Calculated properties

Formula & Symmetry & Case & Functional & Remark & Result \\
\hline
In4Se3S & - & Cd replacing In (Cd_{In}) (site 4 of 4) in a sheet, with 12.5% cadmium & DFT-r2SCAN & doubtful & electron affinity 6.1 eV \\
SrCa3Hf2Sn2O12 & P-4, no. 81 & - & MACE-MPA-0 (machine-learned potential) & - & ω_max(Γ) of the simulation cell 788.7 1/cm \\